First-principles data

r2SCAN on r2SCAN+rVV10 geometries run on Mo(110), with half a layer of O in threefold hollows (2×1), surface Mo atom (bonded to O and 10 Mo, and to N of the adsorbate; 1.0 Å below the adsorbate-free surface's top heavy atom) beside intact adsorbed SiMe2(NMe2)2, coverage 0.89 per nm² finished: initial-state Bader charge of Mo (no core hole) = 0.52 e, q_Bader(Mo) with the core hole (hole charge included) = 0.08 e